Simulation summary

Q: What does LDA give for ordered LiIn0.5Ga0.5Se2 (I-42m)?
A: The energy of formation is -0.78 eV per atom.